Calculated properties

gaseous Ge(NCO)4, name: tetrakis(isocyanato)germane; ωB97M-V//ωB97X-D3(BJ); Ge 4s character of the added electron's orbital in the geometry-optimised anion 29 %; Ge 4p character of the added electron's orbital in the geometry-optimised anion 25 %; N 2p character of the added electron's orbital in the geometry-optimised anion 19 %; O 2p character of the added electron's orbital in the geometry-optimised anion 11 %; C 2p character of the added electron's orbital in the geometry-optimised anion 8 %; N 2s character of the added electron's orbital in the geometry-optimised anion 6 %